DFT results

reaction Hf(CH3O)(MeCp)2(CH3)(g) + 1/2 Si2H6(g) → HfSi(s) + 2 cyclo[C(CH2)CHCHCHCH](g) + HCHO(g) + 5/2 H2(g) + CH4(g)
functional: r²SCAN+rVV10//rev-vdW-DF2
remark: this method missed its lab check, putting depositions too far uphill
reaction energy without zero-point or thermal corrections: 5.49 eV
ΔG_rxn (200 °C, each gas at 1 bar): 1.81 eV
ΔG_rxn (300 °C, each gas at 1 bar): 1.16 eV
ΔG_rxn (400 °C, each gas at 1 bar): 0.50 eV

reaction Ni(CH2CHCH2)Cp(g) + 3/2 (CH3)3CNH2(g) → Ni(s) + 25/6 CH3CHCH2(g) + 3/2 HCN(g)
functional: optB88-vdW//rev-vdW-DF2
remark: this method missed its lab check, putting depositions too far uphill
reaction energy without zero-point or thermal corrections: 2.62 eV
ΔG_rxn (200 °C, each gas at 1 bar): -0.47 eV
ΔG_rxn (300 °C, each gas at 1 bar): -1.05 eV
ΔG_rxn (400 °C, each gas at 1 bar): -1.63 eV

TiSi2(s) growth from the gas-phase reactants TiF4 + 6 SiH3Cl with SiF4, 3 SiH2Cl2 and 6 H2 as gaseous by-products
functional: RPBE//rev-vdW-DF2
remark: this method missed its lab check, putting depositions too far uphill
reaction energy without zero-point or thermal corrections: -0.69 eV
ΔG_rxn (200 °C, each gas at 1 bar): -1.97 eV
ΔG_rxn (300 °C, each gas at 1 bar): -2.20 eV
ΔG_rxn (400 °C, each gas at 1 bar): -2.45 eV

W(s) formation from W(CH3)6(g) and 6 H2O2(g) with 6 CO2(g) and 15 H2(g) as by-products
functional: rev-vdW-DF2
remark: this method missed its lab check, putting depositions too far uphill
reaction energy without zero-point or thermal corrections: -15.98 eV
ΔG_rxn (200 °C, each gas at 1 bar): -26.26 eV
ΔG_rxn (300 °C, each gas at 1 bar): -27.85 eV
ΔG_rxn (400 °C, each gas at 1 bar): -29.47 eV

the reaction Rh(acac)(cod)(g) + 1/2 CH3OH(g) → Rh(s) + cod(g) + Hacac(g) + 1/2 HCHO(g), Hacac: acetylacetone (enol), acac: acetylacetonate, cod: 1,5-cyclooctadiene
functional: RPBE//rev-vdW-DF2
remark: this method missed its lab check, putting depositions too far uphill
reaction energy without zero-point or thermal corrections: 0.29 eV
ΔG_rxn (200 °C, each gas at 1 bar): -0.74 eV
ΔG_rxn (300 °C, each gas at 1 bar): -0.93 eV
ΔG_rxn (400 °C, each gas at 1 bar): -1.12 eV

reaction Cu(P(CH3)3)Cp(g) + 1/2 H2(g) → Cu(s) + CpH(g) + P(CH3)3(g)
functional: RPBE//rev-vdW-DF2
remark: this method missed its lab check, putting depositions too far uphill
reaction energy without zero-point or thermal corrections: -0.37 eV
ΔG_rxn (200 °C, each gas at 1 bar): -0.67 eV
ΔG_rxn (300 °C, each gas at 1 bar): -0.74 eV
ΔG_rxn (400 °C, each gas at 1 bar): -0.80 eV

reaction Ir(CH2CHCH2)(CO)3(g) + 7 H2O2(g) → Ir(s) + 3 CO2(g) + 3 CO(g) + 3/2 H2(g) + 8 H2O(g)
functional: optB88-vdW//rev-vdW-DF2
remark: this method missed its lab check, putting depositions too far uphill
reaction energy without zero-point or thermal corrections: -19.64 eV
ΔG_rxn (200 °C, each gas at 1 bar): -24.87 eV
ΔG_rxn (300 °C, each gas at 1 bar): -25.85 eV
ΔG_rxn (400 °C, each gas at 1 bar): -26.80 eV

reaction 21/2 ZrSi2(s) + ZrCp2Cl2(g) → 11 ZrSi(s) + 10 SiC(s) + 1/2 ZrCl4(g) + 5 H2(g)
functional: RPBE//rev-vdW-DF2
remark: this method missed its lab check, putting depositions too far uphill
reaction energy without zero-point or thermal corrections: -2.03 eV
ΔG_rxn (200 °C, each gas at 1 bar): -4.90 eV
ΔG_rxn (300 °C, each gas at 1 bar): -5.27 eV
ΔG_rxn (400 °C, each gas at 1 bar): -5.64 eV

reaction Ru(chd)(CO)3(g) + 3 H2O(g) → Ru(s) + C6H6(g) + 3 CO2(g) + 4 H2(g), chd: 1,3-cyclohexadiene
functional: optB88-vdW//rev-vdW-DF2
remark: this method missed its lab check, putting depositions too far uphill
reaction energy without zero-point or thermal corrections: 0.20 eV
ΔG_rxn (200 °C, each gas at 1 bar): -2.61 eV
ΔG_rxn (300 °C, each gas at 1 bar): -3.04 eV
ΔG_rxn (400 °C, each gas at 1 bar): -3.48 eV

reaction Ru(CO)5(g) + Al(CH3)3(g) → RuAl(s) + 3/2 C2H6(g) + 5 CO(g)
functional: r²SCAN+rVV10//rev-vdW-DF2
remark: this method missed its lab check, putting depositions too far uphill
reaction energy without zero-point or thermal corrections: 1.25 eV
ΔG_rxn (200 °C, each gas at 1 bar): -1.49 eV
ΔG_rxn (300 °C, each gas at 1 bar): -2.03 eV
ΔG_rxn (400 °C, each gas at 1 bar): -2.55 eV

the reaction 49/13 ZrAl3(s) + Zr(N(CH3)2)3Cp(g) → 27/13 Al4C3(s) + 3 AlN(s) + 62/13 ZrC(s) + 23/2 H2(g)
functional: RPBE//rev-vdW-DF2
remark: this method missed its lab check, putting depositions too far uphill
reaction energy without zero-point or thermal corrections: -4.07 eV
ΔG_rxn (200 °C, each gas at 1 bar): -11.74 eV
ΔG_rxn (300 °C, each gas at 1 bar): -12.77 eV
ΔG_rxn (400 °C, each gas at 1 bar): -13.85 eV

reaction 5 Ti(N(CH3)2)2Cl2(g) + 13 SiH3CH3(g) → Ti5Si3(s) + 10 CH3NCH2(g) + 10 SiH3Cl(g) + 3 H2(g) + 13 CH4(g)
functional: RPBE//rev-vdW-DF2
remark: this method missed its lab check, putting depositions too far uphill
reaction energy without zero-point or thermal corrections: 10.92 eV
ΔG_rxn (200 °C, each gas at 1 bar): -0.91 eV
ΔG_rxn (300 °C, each gas at 1 bar): -3.13 eV
ΔG_rxn (400 °C, each gas at 1 bar): -5.34 eV

reaction [CuI]3(g) → 3 CuI(s)
functional: RPBE//rev-vdW-DF2
remark: this method missed its lab check, putting depositions too far uphill
reaction energy without zero-point or thermal corrections: 0.29 eV
ΔG_rxn (200 °C, each gas at 1 bar): 1.19 eV
ΔG_rxn (300 °C, each gas at 1 bar): 1.37 eV
ΔG_rxn (400 °C, each gas at 1 bar): 1.54 eV

reaction 31 Ni(EtCp)2(g) + 12 SiHCl3(g) + 167 H2(g) → Ni31Si12(s) + 217 C2H4(g) + 36 HCl(g)
functional: RPBE//rev-vdW-DF2
remark: this method missed its lab check, putting depositions too far uphill
reaction energy without zero-point or thermal corrections: 4.95 eV
ΔG_rxn (200 °C, each gas at 1 bar): -36.67 eV
ΔG_rxn (300 °C, each gas at 1 bar): -48.48 eV
ΔG_rxn (400 °C, each gas at 1 bar): -59.55 eV

reaction Ti(CH3CH(CH3)O)4(g) + 9/2 [AlH(CH3)2]2(g) → Al3Ti(s) + 6 AlH2(CH3)(g) + 4 CH3C(CH3)O(g) + 4 CH3CHCH2(g) + 13/2 H2(g)
functional: rev-vdW-DF2
remark: this method missed its lab check, putting depositions too far uphill
reaction energy without zero-point or thermal corrections: 17.29 eV
ΔG_rxn (200 °C, each gas at 1 bar): 5.26 eV
ΔG_rxn (300 °C, each gas at 1 bar): 3.18 eV
ΔG_rxn (400 °C, each gas at 1 bar): 1.11 eV

reaction Ni(tmeda)Cl2(g) + 8/3 SiH3CH3(g) → NiSi2(s) + tmeda(g) + 2/3 SiHCl3(g) + 4/3 C2H4(g) + 5 H2(g), tmeda: tetramethylethylenediamine
functional: optB88-vdW//rev-vdW-DF2
remark: this method missed its lab check, putting depositions too far uphill
reaction energy without zero-point or thermal corrections: 0.50 eV
ΔG_rxn (200 °C, each gas at 1 bar): -2.44 eV
ΔG_rxn (300 °C, each gas at 1 bar): -2.95 eV
ΔG_rxn (400 °C, each gas at 1 bar): -3.46 eV

ZrI4(g) + 4 SiH2Cl2(g) → ZrSi2(s) + 2 SiI2(g) + 8 HCl(g)
functional: r²SCAN+rVV10//rev-vdW-DF2
remark: this method missed its lab check, putting depositions too far uphill
reaction energy without zero-point or thermal corrections: 10.06 eV
ΔG_rxn (200 °C, each gas at 1 bar): 6.76 eV
ΔG_rxn (300 °C, each gas at 1 bar): 6.12 eV
ΔG_rxn (400 °C, each gas at 1 bar): 5.47 eV

reaction 2 Co(s) + B2H6(g) → 2 CoB(s) + 3 H2(g)
functional: r²SCAN+rVV10//rev-vdW-DF2
remark: not checked against measurements
reaction energy without zero-point or thermal corrections: -1.18 eV
ΔG_rxn (200 °C, each gas at 1 bar): -2.49 eV
ΔG_rxn (300 °C, each gas at 1 bar): -2.69 eV
ΔG_rxn (400 °C, each gas at 1 bar): -2.90 eV

the reaction ScCp2Cl(g) + SiCl4(g) + 5/2 H2(g) → ScSi(s) + 5 C2H2(g) + 5 HCl(g)
functional: optB88-vdW//rev-vdW-DF2
remark: this method missed its lab check, putting depositions too far uphill
reaction energy without zero-point or thermal corrections: 16.11 eV
ΔG_rxn (200 °C, each gas at 1 bar): 11.26 eV
ΔG_rxn (300 °C, each gas at 1 bar): 10.34 eV
ΔG_rxn (400 °C, each gas at 1 bar): 9.42 eV

the reaction Co(iPr-dad)2(g) + Si2Cl6(g) + H2(g) → CoSi2(s) + 6 C2H4(g) + 4 HCN(g) + 6 HCl(g), iPr-dad: 1,4-diisopropyl-1,4-diazabutadiene
functional: r²SCAN+rVV10//rev-vdW-DF2
remark: this method missed its lab check, putting depositions too far uphill
reaction energy without zero-point or thermal corrections: 15.48 eV
ΔG_rxn (200 °C, each gas at 1 bar): 4.44 eV
ΔG_rxn (300 °C, each gas at 1 bar): 2.41 eV
ΔG_rxn (400 °C, each gas at 1 bar): 0.39 eV

reaction CoCp2(g) + 10 H2O2(g) → Co(s) + 10 CO2(g) + 15 H2(g)
functional: rev-vdW-DF2
remark: this method missed its lab check, putting depositions too far uphill
reaction energy without zero-point or thermal corrections: -26.94 eV
ΔG_rxn (200 °C, each gas at 1 bar): -37.36 eV
ΔG_rxn (300 °C, each gas at 1 bar): -38.96 eV
ΔG_rxn (400 °C, each gas at 1 bar): -40.57 eV

reaction 6 [AlH(CH3)2]2(g) + 1/2 [ScBr3]2(g) → Al3Sc(s) + 6 Al(CH3)3(g) + 3 Al(CH3)2Br(g) + 6 H2(g)
functional: optB88-vdW//rev-vdW-DF2
remark: this method missed its lab check, putting depositions too far uphill
reaction energy without zero-point or thermal corrections: 4.48 eV
ΔG_rxn (200 °C, each gas at 1 bar): -1.70 eV
ΔG_rxn (300 °C, each gas at 1 bar): -2.88 eV
ΔG_rxn (400 °C, each gas at 1 bar): -4.06 eV

overall reaction 5 MoI4(g) + 16 SiH2I2(g) ⟶ Mo5Si3(s) + 13 SiI4(g) + 16 H2(g)
functional: optB88-vdW//rev-vdW-DF2
remark: this method missed its lab check, putting depositions too far uphill
reaction energy without zero-point or thermal corrections: -10.38 eV
ΔG_rxn (200 °C, each gas at 1 bar): -12.50 eV
ΔG_rxn (300 °C, each gas at 1 bar): -12.85 eV
ΔG_rxn (400 °C, each gas at 1 bar): -13.22 eV

reaction 5 TaF5(g) + 10.16 SiHCl3(g) + 11.97 H2(g) → Ta5Si3(s) + 60/17 SiF4(g) + 3.627 SiHF3(g) + 518/17 HCl(g)
functional: r²SCAN+rVV10//rev-vdW-DF2
remark: this method missed its lab check, putting depositions too far uphill
reaction energy without zero-point or thermal corrections: 13.28 eV
ΔG_rxn (200 °C, each gas at 1 bar): 6.91 eV
ΔG_rxn (300 °C, each gas at 1 bar): 5.56 eV
ΔG_rxn (400 °C, each gas at 1 bar): 4.23 eV

reaction Mo(acac)3(g) + 3 BH3(g) → Mo(s) + 3 BH2OC(CH3)(CHC(CH3)(O))(g) + 3/2 H2(g), acac: acetylacetonate
functional: optB88-vdW//rev-vdW-DF2
remark: this method missed its lab check, putting depositions too far uphill
reaction energy without zero-point or thermal corrections: -4.42 eV
ΔG_rxn (200 °C, each gas at 1 bar): -4.52 eV
ΔG_rxn (300 °C, each gas at 1 bar): -4.56 eV
ΔG_rxn (400 °C, each gas at 1 bar): -4.60 eV

reaction 2 Ni(acac)2(g) + 7 AlH3(N(CH3)3)(g) → Ni2Al3(s) + 4 AlH2(acac)(g) + 7 N(CH3)3(g) + 13/2 H2(g), acac: acetylacetonate
functional: RPBE//rev-vdW-DF2
remark: this method missed its lab check, putting depositions too far uphill
reaction energy without zero-point or thermal corrections: -9.40 eV
ΔG_rxn (200 °C, each gas at 1 bar): -15.11 eV
ΔG_rxn (300 °C, each gas at 1 bar): -16.20 eV
ΔG_rxn (400 °C, each gas at 1 bar): -17.29 eV

reaction Ti(C6H6)2(g) + NH3(g) → TiN(s) + 2 C6H6(g) + 3/2 H2(g)
functional: optB88-vdW//rev-vdW-DF2
remark: this method missed its lab check, putting depositions too far uphill
reaction energy without zero-point or thermal corrections: -3.05 eV
ΔG_rxn (200 °C, each gas at 1 bar): -4.11 eV
ΔG_rxn (300 °C, each gas at 1 bar): -4.27 eV
ΔG_rxn (400 °C, each gas at 1 bar): -4.43 eV

reaction Mo(N(CH3)2)4(g) + 5 NH3(g) → MoN(s) + 8 HCN(g) + 31/2 H2(g)
functional: rev-vdW-DF2
remark: this method missed its lab check, putting depositions too far uphill
reaction energy without zero-point or thermal corrections: 16.18 eV
ΔG_rxn (200 °C, each gas at 1 bar): 1.53 eV
ΔG_rxn (300 °C, each gas at 1 bar): -0.77 eV
ΔG_rxn (400 °C, each gas at 1 bar): -3.10 eV

reaction Pt(MeCp)(CH3)3(g) + CH3CH(CH3)OH(g) → Pt(s) + cyclo[C(CH2)CHCHCHCH](g) + CH3C(CH3)O(g) + 3 CH4(g)
functional: optB88-vdW//rev-vdW-DF2
remark: this method missed its lab check, putting depositions too far uphill
reaction energy without zero-point or thermal corrections: -1.28 eV
ΔG_rxn (200 °C, each gas at 1 bar): -3.44 eV
ΔG_rxn (300 °C, each gas at 1 bar): -3.84 eV
ΔG_rxn (400 °C, each gas at 1 bar): -4.23 eV

reaction Ni(acac)2(g) + 5 AlH(CH3)2(g) → NiAl3(s) + 2 Al(acac)(CH3)2(g) + 5/2 H2(g) + 6 CH3(g), acac: acetylacetonate
functional: r²SCAN+rVV10//rev-vdW-DF2
remark: this method missed its lab check, putting depositions too far uphill
reaction energy without zero-point or thermal corrections: 0.99 eV
ΔG_rxn (200 °C, each gas at 1 bar): -1.52 eV
ΔG_rxn (300 °C, each gas at 1 bar): -1.97 eV
ΔG_rxn (400 °C, each gas at 1 bar): -2.41 eV

reaction [Cu(Me-amd)]2(g) → 2 Cu(s) + 7/2 C(s) + 2 N2(g) + 9/2 CH4(g), Me-amd: N,N'-dimethylacetamidinate
functional: optB88-vdW//rev-vdW-DF2
remark: this method missed its lab check, putting depositions too far uphill
reaction energy without zero-point or thermal corrections: -3.77 eV
ΔG_rxn (200 °C, each gas at 1 bar): -7.77 eV
ΔG_rxn (300 °C, each gas at 1 bar): -8.50 eV
ΔG_rxn (400 °C, each gas at 1 bar): -9.22 eV

reaction 2 Ru(Me-amd)2(CO)2(g) + 6 SiH3Cl(g) → Ru2Si3(s) + 4 CH3NCCH2(g) + 3 SiCl2(g) + 4 HCN(g) + 4 CO(g) + 15 H2(g), Me-amd: N,N'-dimethylacetamidinate
functional: optB88-vdW//rev-vdW-DF2
remark: this method missed its lab check, putting depositions too far uphill
reaction energy without zero-point or thermal corrections: 18.51 eV
ΔG_rxn (200 °C, each gas at 1 bar): 1.54 eV
ΔG_rxn (300 °C, each gas at 1 bar): -1.45 eV
ΔG_rxn (400 °C, each gas at 1 bar): -4.46 eV